Computed values

Formula	Theory	Remark	Result
amorphous In-Si-W-O (cation ratio In:Si:W = 64:21:15)	r2SCAN+rVV10	a learned potential made the glass	mass density (ρ) 6.158 g/cm3; E-modulus 90.7 GPa; average cation CN 5.27; average nearest-neighbor bond length 2.028 Å; energy of formation ΔEf -2.15 eV per atom
amorphous Si-Mg-O (cation ratio Si:Mg = 54:46)	a learned potential	-	mass density (ρ) 2.578 g/cm3; number density 77.36 atoms/nm³; average cation coordination 4.332